Within r²SCAN, Sn6Zn3Ca2 (Cmcm, No. 63) (r2SCAN structure, axes c < a < b) is found to have an areal ballistic conductance for transport normal to the (001) plane of 0.259 ×10¹⁵ S/m², an areal ballistic conductance for transport normal to the (100) plane of 0.250 ×10¹⁵ S/m², an areal ballistic conductance for transport normal to the (010) plane of 0.158 ×10¹⁵ S/m², an areal ballistic conductance for transport normal to the (110) plane of 0.249 ×10¹⁵ S/m², an areal ballistic conductance for transport normal to the (101) plane of 0.254 ×10¹⁵ S/m² and an areal ballistic conductance for transport normal to the (011) plane of 0.256 ×10¹⁵ S/m². Within transition-state theory on rev-vdW-DF2//r²SCAN+rVV10, the reaction Mo(C6H6)2 → C12H11Mo* + H* (by C-H scission) at a full inhibitor layer of bis(dimethylamino)dimethylsilane (bound by SiMe2(NMe2)2 → SiC4H12N* + C2H6N*; 1.3 per nm²) on bare W(110) slab (1.48 nm² cell, gas at 10 Pa) (remark: not checked against measurements; the inhibitors move aside, over an unknown barrier; with estimated vibrations) is found to have an Arrhenius activation energy of the reaction from the adsorbed state at 250 °C of 0.81 eV, a log10 of the rate constant from the adsorbed state in s⁻¹ at 250 °C of 4.2 and a common logarithm of the rate coefficient for the reverse process (per second) at 250 °C of 8.1. SiF2I2 adsorbed on Ru/Si-terminated CsCl-type RuSi(110) was studied in r²SCAN+rVV10//rev-vdW-DF2 (remark: the same calculation in rev-vdW-DF2 missed its lab check; an adsorbed state has a lower form, perhaps behind a barrier), where its adsorption energy (negative values indicate binding) equals -0.96 eV and its ΔEf [HF(g)/SiH4(g)/HI(g)/H2(g) reference] equals -4.95 eV. Ge-doped InAs (F-43m, 6.25% of In sites substituted, 1.1×10²¹ cm⁻³) (periodic array of neutral dopants, at the undoped r2SCAN+rVV10 lattice, no spin-orbit coupling) was studied in HSE06 on r²SCAN geometries (remark: this method missed its lab check), where its theoretical doped-minus-undoped band gap difference using the host-like band edges equals -0.236 eV. diffusion of the Co self-interstitial along the coincidence interface of B20 CoSi(001) with two sheets of graphene (matched at 4:15 surface cells, rotated by 15°, graphene strained by 0.8% and -3%) was studied in rev-vdW-DF2 (remark: the same calculation in r2SCAN missed its lab check; an idealized interface; not relaxed in its magnetic state; the interface was relaxed in a higher electronic state), where its defect segregation energy with respect to bulk CoSi (negative = bound) equals -3.89 eV. Within harmonic transition-state theory on RPBE//rev-vdW-DF2, PtCl2(CO)2(ad) + SiH3(ad) → PtCl(CO)2(ad) + SiH3Cl(ad) on PtSi(011) (Si termination, b < a < c) (remark: a pose with a barely broken bond is lower; the barrier may be far too high, as the path may not begin at the reactant's lowest pose; further bonds break past the saddle) is found to have a log10 of the forward rate constant in s⁻¹ at 200 °C, per site at unit coverages of 12.5, a log10 of the forward rate constant in s⁻¹ at 300 °C, per site at unit coverages of 12.3 and a log10 of the forward rate constant in s⁻¹ at 400 °C, per site at unit coverages of 12.2. The reaction H* + H* → H2(g) (recombinative desorption) at neighbouring atoms of two dimers in one row (Ge-H and Ge-H) on Si0.5Ge0.5(001)-(2×1) at the Si in-plane lattice parameter (ε = −2.0%), otherwise clean (2.36 nm² cell) was studied in rev-vdW-DF2//r²SCAN+rVV10 (remark: r2SCAN+rVV10 missed its lab check on barriers; a state with two lone dangling bonds may have a lower, spin-polarized form; one random arrangement of the alloy), where its activation energy Ea equals 1.19 eV and its barrier for the back reaction of the adsorbed products equals 0.61 eV. Within ωB97M-V//ωB97X-D3(BJ), dissociative electron attachment to gas-phase MoO2HCl yielding MoO2Cl⁻ + H (remark: not checked against measurements; a ground state's spin is unsure) is found to have a thermochemical threshold at 0 K of 0.35 eV. Within DD-r²SCAN, a defect pair of a P substitutional on Si and a N substitutional on O in alpha-quartz SiO2 (in its lowest form at each charge) (remark: not checked against measurements) is found to have a relaxation volume in charge state 0 of -4.8 Å³, a slope of the defect formation energy versus biaxial strain in the (001) plane (tensile positive) for charge state 0 of 18 meV/%, a dE_f/dε for uniaxial stress ∥ [100] (ε > 0 in tension, q = 0, min. over orientations) of -2 meV/% and a strain derivative of the defect formation energy for uniaxial stress along [100] (tensile strain positive), charge state 0, maximum over defect orientations of 21 meV/%. Within HSE06-D3(BJ)//r²SCAN+rVV10, WF6 adsorbed on a full inhibitor layer of aniline (bound by aniline + OH* → C6H6N* + H2O; 4.5 per nm²) on OH-terminated amorphous Al2O3 (7.2 OH nm⁻²) (1.11 nm² cell) (remark: not checked against measurements; one patch of a glass that a learned potential made; the slab has a lower form) is found to have a molecular adsorption energy (negative if bound) of -0.29 eV. the reaction Ta(N(CH3)2)5(g) + 4 [Al(CH3)2Cl]2(g) + 2 H2(g) → Al3Ta(s) + Al(CH3)3(g) + 4 Al(CH3)Cl2(g) + 5 CH3NCH2(g) + 9 CH4(g) was studied in r²SCAN+rVV10//rev-vdW-DF2 (remark: this method missed its lab check, putting depositions too far uphill), where its ΔE_elec of reaction equals 6.29 eV, its ΔG_rxn (200 °C, each gas at 1 bar) equals -2.38 eV, its ΔG_rxn (300 °C, each gas at 1 bar) equals -4.08 eV and its ΔG_rxn (400 °C, each gas at 1 bar) equals -5.76 eV. Within r²SCAN+rVV10, an unsupported (10-10) nanosheet of 2 cation layers taken from the wurtzite polymorph of AlN (P6_3mc) (bare) (remark: not checked against measurements; it may have no barrier to the lower form; only metastable) is found to have an average cation Bader charge in cation layer 1 from the surface (averaged over both surfaces) of 2.38 e. Within ωB97M-V//ωB97X-D3(BJ), the gas-phase fragmentation reaction [GeH3(OH)]⁺ → [OH]⁺ + GeH3 (remark: not checked against measurements) is found to have a fragmentation energy at 0 K of 6.56 eV. A Ga atom (neighbours O at 1.82, 1.85, 1.86 and 1.89 Å; nearest metal Ga at 3.09 Å; 4.36 Å from the defect) at an O vacancy (charge +1; the missing O was bonded to 3 Ga; nearest metals Ga at 1.8 Å, Ga at 2.2 Å, Ga at 2.2 Å, Ga at 2.7 Å and Ga at 3.4 Å) in amorphous In-Ga oxide (In:Ga = 1:5) was studied in r²SCAN (remark: not checked against measurements; a learned potential made the glass; this method's Ga and In couplings were 30 to 70% too small in two measured radicals; the isotropic part lacks core polarization; this form is never the stable one in HSE06), where its A_iso(⁶⁹Ga) equals 103 MHz, its principal hyperfine parameter Aii(⁶⁹Ga), smallest by absolute value equals 99.0 MHz, its ⁶⁹Ga HFC tensor principal value of intermediate magnitude equals 100 MHz and its ⁶⁹Ga HFC tensor principal value of greatest magnitude equals 109 MHz. YAlGe (Cmcm) (r2SCAN structure, axes a < c < b) was studied in r²SCAN + spin-orbit coupling, where its areal ballistic conductance for transport normal to the (001) plane equals 0.329 ×10¹⁵ S/m², its areal ballistic conductance for transport normal to the (100) plane equals 0.458 ×10¹⁵ S/m², its areal ballistic conductance for transport normal to the (010) plane equals 0.270 ×10¹⁵ S/m², its areal ballistic conductance for transport normal to the (110) plane equals 0.438 ×10¹⁵ S/m², its areal ballistic conductance for transport normal to the (101) plane equals 0.410 ×10¹⁵ S/m² and its areal ballistic conductance for transport normal to the (011) plane equals 0.326 ×10¹⁵ S/m². Within transition-state theory on r²SCAN+rVV10, the reaction Si-CH3 + HF → Si-F + CH4 of one molecule with one Si-CH3 bond in porous OSG (SiCOH) network of composition Si27C18O45H54 with three Si atoms for every two methyl groups (at one 1.83 Å bond picked as typical, with the attacked Si bonded to 3 O and 1 C, and the leaving C to 3 H and 1 Si at angles of 110°, 110° and 112° to the bond) (remark: not checked against measurements; the glass is a bond-switching model; may be several orders of magnitude too high; no tunnelling or back reaction) is found to have a log10 of the reaction rate constant k in s⁻¹ at 25 °C, starting from the molecular precursor state beside the bond of -17.7 and a log₁₀ of the pseudo-first-order rate constant per bond in s⁻¹, in equilibrium with gas at 1 bar and 25 °C of -18.1. the reaction Ni(acac)2* + H* → Ni(acac)* + Hacac* on Si-terminated NiSi2(111) (Hacac: acetylacetone (enol), acac: acetylacetonate) was studied in optB88-vdW//rev-vdW-DF2 (remark: the same calculation in rev-vdW-DF2 missed its lab check; the path may rise further; only an estimate, as no saddle converged), where its energy barrier measured from the isolated adsorbed reactants equals 0.95 eV. The etch reaction Rh(s) + 2 HCl(g) + 2 CO(g) → RhCl2(CO)2(g) + H2(g) of bulk Rh (Fm-3m) was studied in rev-vdW-DF2//r²SCAN+rVV10 (remark: only r2SCAN+rVV10 has a lab check's verdict), where its overall reaction energy per removed atom equals -0.38 eV. Within HSE06, near-interfacial H_i defect in an a-HfO2/a-In2O3 stack (6.8 Å into the amorphous In2O3 from interface 2, bonded to 1 O at charge +1, bonded to 2 In at charge -1) (remark: one site in one model; not converged with the cell's size; its depth differs with its charge; this method missed its lab check) is found to have an effective correlation energy U_eff at charge state 0 of -4.18 eV. Fe_ad on free-standing ML 2H-WSe2 was studied in HSE06 (remark: a hybrid suits the metal reservoir poorly; not checked against measurements), where its defect formation energy in the neutral charge state, with the Fe chemical potential set by bcc Fe equals 3.00 eV. An O atom (neighbours Ga at 1.81 Å (which has 3 O), Zn at 1.98 Å (4 O), In at 2.11 Å (5 O); 3.19 Å from the defect) at an O vacancy (charge +1; the missing O was bonded to 1 In, 1 Ga and 1 Zn; nearest metals Ga at 1.9 Å, Zn at 2.4 Å, In at 2.5 Å, Zn at 2.9 Å and In at 3.5 Å) in amorphous mixed oxide of indium, gallium and zinc in the atomic proportions 4:2:3 was studied in HSE06 on r²SCAN geometries (remark: not checked against measurements; a learned potential made the glass; it may ionize in a larger cell; this form is never the stable one in HSE06), where its contact hyperfine parameter for O-17 equals -65.4 MHz, its ¹⁷O hyperfine tensor eigenvalue closest to zero equals -55.0 MHz, its principal ¹⁷O HFCC (middle in magnitude) equals -55.0 MHz and its largest-magnitude principal value of the ¹⁷O hyperfine tensor equals -86.2 MHz. An In atom (bonded to 5 O at 2.10 to 2.20 Å) in amorphous mixed oxide of indium, gallium and zinc in the atomic proportions 3:1:1 (defect-free, quenched sample 3) was studied in LAK on r²SCAN geometries (remark: such values missed their lab check, which had only other elements; a learned potential made the glass), where its C_Q(¹¹⁵In) equals 330 MHz. the reaction of adsorbed ZnCl with adsorbed H to form adsorbed Zn and adsorbed HCl on Ir(111) was studied in RPBE//rev-vdW-DF2 (remark: no saddle was found on the path; the top lies below the separated reactants or products), where its proposed-path barrier height with the reactants adsorbed far apart as the zero of energy equals 1.44 eV. vacancy-compensated Sc-doped ZrO2 in the antipolar Pbca structure, 12.5% Sc on cation sites, 3.12% V_O on O sites (stress-free, one quasi-random Zr28Sc4O62 cell) was studied in LDA (remark: not checked against measurements; the polar phase is strongly distorted), where its relative energy (polar Pca2_1 phase = 0) equals 1.9 meV per formula unit. gaseous SiCl2(OiPr) (name: dichloro(isopropoxo)silicon) was studied in ωB97M-V without VV10//ωB97X-D3(BJ) (remark: not checked against measurements), where its electronic contribution to the mean static polarizability equals 14.5 Å³. Within r²SCAN+rVV10, the removal of one surface atom as TiF(g) on TiN(100) from a bare start, with 8.4 N per nm² substituted, each by 3 F (0.71 nm² cell) (remark: not checked against measurements; a rebuilt layer, which a real surface needn't reach; an upper bound) is found to have a removal energy at the easiest site found, with any ligands taken from the surface of 5.14 eV. An In atom (neighbours O at 2.05, 2.13, 2.13, 2.13 and 2.20 Å; nearest metal In at 3.24 Å; 4.84 Å from the defect) at an O vacancy (charge +1; the missing O was bonded to 3 In and 1 Zn; nearest metals In at 1.8 Å, In at 2.2 Å, Zn at 2.2 Å, In at 2.8 Å and In at 3.6 Å) in amorphous ternary oxide containing indium and zinc in a mole ratio of 2 to 1 was studied in HSE06 on r²SCAN geometries (remark: a learned potential made the glass; it may ionize in a larger cell; this form is never the stable one in HSE06), where its s-like net spin within the atom's PAW radius equals 0.003 electrons, its spin-up minus spin-down p occupancy of the atom's PAW sphere equals 0.002 electrons and its d-orbital spin population in the atom's PAW sphere equals 0.001 electrons. Within ωB97M-V//ωB97X-D3(BJ), dissociative electron attachment to gas-phase HSCH2CH2SH yielding HSCH2CH2S⁻ + H (parent molecule: 1,2-ethanedithiol) (remark: not checked against measurements) is found to have a thermochemical threshold at 0 K of 1.39 eV. Within ωB97M-V//r²SCAN+rVV10, the reaction B2H6(g) → BH3* + BH3(g) (dissociative adsorption; one BH3 stays on the C atom) at the two atoms of one dimer (bare Si and bare C) on otherwise H-saturated Si(001)(2×1) (2.36 nm² cell) (remark: not checked against measurements) is found to have an adsorption energy prior to reaction, negative for binding of -0.29 eV. Within binary-encounter-Bethe (BEB) theory on Hartree-Fock orbitals with an ωB97M-V threshold, gaseous BCl2(OH) (name: dichloro(hydroxy)borane) (remark: not checked against measurements) is found to have an electron-impact TICS at 12 eV of 0.0263 Å², an electron-impact TICS at 15 eV of 0.725 Å², an electron-impact TICS at 20 eV of 2.67 Å², an electron-impact TICS at 30 eV of 5.66 Å², an electron-impact TICS at 50 eV of 8.30 Å² and an electron-impact TICS at 70 eV of 8.96 Å². Within r²SCAN+rVV10, the band of the symmetric Si-H stretch of SiH2 bonded to Si (one mode per cell) at the reacting site after the step Si2H6(g) → Si2H5* + H* (at the two atoms of one dimer (bare Si and bare Ge)) on clean (2 × 1) Si(001) surface (2.4 nm² cell) (remark: not checked against measurements; this method's intensities are noisy on Si and Ge, and weak ones by twofold or more; the product may have lower forms) is found to have an IR band intensity per simulation cell (electric field along the surface normal) of 8.2 km/mol. Within r²SCAN+rVV10, a polar Pca2_1 Hf0.5Zr0.5O2(001) slab between the (110) faces of two molybdenum electrodes shorted together (8 cation planes thick, ordered alloy, bcc Mo strained to fit the film, abrupt single-domain model, polarization counted from cubic fluorite, with 1/2 O added and 1/2 H added for each outermost cation at its top interface, polarized toward the top interface, at the interface that the polarization points away from) (remark: not checked against measurements) is found to have an areal density of Hf(film)–Mo(electrode) contacts of 12.6 per nm², a shortest contact distance between film Hf and electrode Mo atoms of 2.94 Å and a mean interfacial bond length between film Hf and electrode Mo of 3.41 Å.